First-principles data

We ran r²SCAN+U shifted to the HSE06 gap on MnWF6 (space group R-3, No. 148) and found that its refractive index at 589 nm (across c) is 1.60 and its refractive index at 589 nm (along c) is 1.64.
We ran DFT-r2SCAN on BaSm2O4 (space group Pnma, No. 62) and found that its mean Bader basin volume (Ba) is 23.0 Å³, its mean Bader basin volume (Sm) is 15.7 Å³ and its mean Bader basin volume (O) is 15.4 Å³.
We ran DFT-r2SCAN on Na2CaPbF8 (space group Pmmm, No. 47) and found that its nearest neighbours (Pb–F) is 2.12 Å, its nearest neighbours (Na–F) is 2.27 Å and its nearest neighbours (Ca–F) is 2.31 Å.
We ran r²SCAN+U+rVV10 on PbMnCl6 (space group C2/c, No. 15) and found that its mean Bader basin volume (Pb) is 22.5 Å³, its mean Bader basin volume (Mn) is 8.3 Å³ and its mean Bader basin volume (Cl) is 27.4 Å³.
When Mg5Rh4Bi (space group P4/mmm, No. 123) is calculated with DFT-r2SCAN, the states at the Fermi level per eV per atom of its element (Rh 4d) is 0.55, the states at the Fermi level per eV per atom of its element (Bi 6s) is 0.028 and the states at the Fermi level per eV per atom of its element (Bi 6p) is 0.35.
When Fe5Co2 (space group I4/mmm, No. 139) is calculated with DFT-r2SCAN, the colour CIELAB (L*) is 78, the colour CIELAB (a*) is 1, the colour CIELAB (b*) is 2 and the colour CIELAB (C*) is 2.
When FeNiAs4 (space group P2/m) is calculated with DFT-r2SCAN, the electrons per atom (filled shells, Fe 3d) is 7.0, the band centre from the Fermi level (filled shells, Fe 3d) is -2.03 eV, the electrons per atom (filled shells, Ni 3d) is 8.7, the band centre from the Fermi level (filled shells, Ni 3d) is -2.88 eV, the electrons per atom (filled shells, As 4s) is 1.7 and the band centre from the Fermi level (filled shells, As 4s) is -11.31 eV.
When PdSO3 (space group P2_1/m, No. 11) is calculated with r²SCAN+rVV10, the volume is 13.9 Å³/atom.
When YScIr2 (space group Cmmm, No. 65) is calculated with DFT-r2SCAN, the nearest neighbours (Sc–Ir) is 2.87 Å and the nearest neighbours (Y–Ir) is 2.87 Å.
We ran DFT-r2SCAN on the 119Sn Mössbauer spectrum of β-Sn2P2O7 (space group P-1) and found that its mean isomer shift against CaSnO3 or SnO2 is 3.59 mm/s.
When Mg3ZnS4 (space group P-43m, No. 215) is calculated with DFT-r2SCAN, the distance to the next valence band is 0.00 eV.
When LaScS3 (space group Pnma) is calculated with DFT-r2SCAN, the quadrupole coupling size (Sc) is 7.97 MHz and the highest NQR line (Sc) is 1.70 MHz.
We ran r²SCAN+U+rVV10 on Hg3VS2F6 (space group C2/m, No. 12) and found that its electron mass (along b) is 4.0 m_e, its electron mass (at 3° from c) is 6.7 m_e and its electron mass (at 3° from the normal to the bc plane) is 11 m_e.
We ran DFT-r2SCAN on La2PdAu3As4 (space group P-4m2, No. 115) and found that its resistivity times mean free path along worst axis is 69.4 ×10⁻¹⁶ Ω m².
When LiCu2Si (space group Fm-3m, No. 225) is calculated with DFT-r2SCAN, the permittivity at 633 nm (ε1) is -3.1 and the permittivity at 633 nm (ε2) is 1.8.
When BaPdAg (space group C2/m, No. 12) is calculated with DFT-r2SCAN, the states at the Fermi level is 0.43 per eV per atom.